Calculated properties

Task: estimate the rev-vdW-DF2//r²SCAN+rVV10 result for the reaction Ru(tmm)(CO)3 → Ru(tmm)(CO)2* + CO (Ru(tmm)(CO)3 = tricarbonyl(trimethylenemethane)ruthenium) at a full inhibitor layer of acetic acid (bound by AcOH + OH* → C2H3O2* + H2O; 4.1 per nm²), less one molecule per cell, on amorphous MoO3 with 4.1 OH per nm² (a model of molybdenum's native oxide) (1.46 nm² cell) (remark: not checked against measurements; a structure isn't fully relaxed; one patch of a glass that a learned potential made; the reference layer relaxed to a lower form).
Answer: reaction energy (from the separated reactants to the adsorbed products) 0.61 eV